compound	space group	case	theory	remark	result
(2×1)-reconstructed silicon (100) surface with one hydrogen atom bonded to each dimer atom	-	one impact of a neutral 50 eV Ar atom, incident along the surface normal, on a trajectory passing 0.35 Å from the H atom 1.4 Å above the top and 0.28 Å from the Si atom at the top, substrate at 0 K, at the moment of maximum force on the projectile	r²SCAN+rVV10 on r²SCAN geometries	not checked against measurements; one trajectory, not a mean	relative potential energy (reference: substrate at rest, projectile far from the surface) 18.18 eV
TiN	Fm-3m	Ga on N's site, rich limits set by the pure elements or spontaneous vacancies, ignoring other compounds	r²SCAN	not checked against measurements	Ga impurity formation energy in the Ti-rich limit, referenced to bulk Ga 4.64 eV; Ga impurity formation energy in the N-rich limit, referenced to bulk Ga 6.85 eV